{"formula": "orthorhombic YAu", "sg": "Cmcm, no. 63", "case": "(100) surface plane, 11.1 Å thick film", "xc": "DFT (PBEsol)", "surface energy γ [J m-2]": 1.3}
{"formula": "monoclinic ordered PbS₀.₂Se₀.₆Te₀.₂", "sg": "Cm, no. 8", "case": "(010) surface plane, 6.5 Å thick film", "xc": "r2SCAN meta-GGA", "surface energy γ [J m-2]": 0.5}
{"formula": "InRhO₃ perovskite", "case": "(001) surface plane, 5.3 Å thick film", "xc": "DFT (PBEsol)", "surface energy γ [J m-2]": 1.5}
{"formula": "hexagonal AgGa₃Al", "sg": "P6₃mc, no. 186", "case": "(101̄0) surface plane, 10.2 Å thick film", "xc": "r2SCAN meta-GGA", "remark": "doubtful: it includes the strain energy of another functional's geometry", "surface energy γ [J m-2]": 0.7}
{"formula": "AgP3O8", "sg": "C2/m", "case": "(110) surface, 4.1 Å film", "xc": "r²SCAN+D3(BJ)-ATM", "surface energy γ [J m-2]": 0.5}
{"formula": "Ga2AlN3", "sg": "C2221", "case": "(110) surface, 12.7 Å film", "xc": "MACE-MPA-0+D3(BJ) (machine-learned potential)", "surface energy γ [J m-2]": 3.2}
{"formula": "tetragonal Ru₃CoAl₄", "sg": "I4/mmm, no. 139", "case": "(100) surface plane, 4.2 Å thick film", "xc": "vdW-DF-cx", "remark": "doubtful: it includes the strain energy of another functional's geometry", "surface energy γ [J m-2]": 2.9}
{"formula": "orthorhombic Mg₂ZnS₂Se", "sg": "Cmc2₁, no. 36", "case": "(110) surface plane, 18.0 Å thick film", "xc": "r2SCAN meta-GGA", "surface energy γ [J m-2]": 0.5}
{"formula": "tetragonal BeAg₂SnSe₄", "sg": "I4̄, no. 82", "case": "(100) surface plane, 14.7 Å thick film", "xc": "PET-OMat-S (machine-learned potential)", "surface energy γ [J m-2]": 0.5}
{"formula": "cubic MgYPdAg", "sg": "F4̄3m, no. 216", "case": "(110) surface plane, 16.8 Å thick film", "xc": "r²SCAN+D3(BJ)", "surface energy γ [J m-2]": 1.3}
{"formula": "tetragonal AgCu₃", "sg": "P4/mmm, no. 123", "case": "(110) surface plane, 9.5 Å thick film", "xc": "BEEF-vdW", "remark": "doubtful: it includes the strain energy of another functional's geometry", "surface energy γ [J m-2]": 1.1}
{"formula": "monoclinic cobalt phosphoselenide", "sg": "P2₁/c, no. 14", "case": "(100) surface plane, 16.6 Å thick film", "xc": "r²SCAN+rVV10", "surface energy γ [J m-2]": 0.9}
{"formula": "orthorhombic Pt₃Ni₇", "sg": "Pmm2, no. 25", "case": "(110) surface plane, 6.3 Å thick film", "xc": "DFT (PBEsol)", "surface energy γ [J m-2]": 2.1}
{"formula": "cubic lithium hexafluorophosphate", "sg": "Fm3̄m, no. 225", "case": "(110) surface plane, 12.9 Å thick film", "xc": "optB88-vdW", "remark": "doubtful: it includes the strain energy of another functional's geometry", "surface energy γ [J m-2]": 0.3}
{"formula": "orthorhombic CaZnAl", "sg": "Imm2, no. 44", "case": "(100) surface plane, 4.5 Å thick film", "xc": "r²SCAN+D4", "surface energy γ [J m-2]": 1.1}
{"formula": "trigonal ScCuSe₂", "sg": "P3m1, no. 156", "case": "(112̄0) surface plane, 3.9 Å thick film", "xc": "HSE06 hybrid DFT", "surface energy γ [J m-2]": 0.4}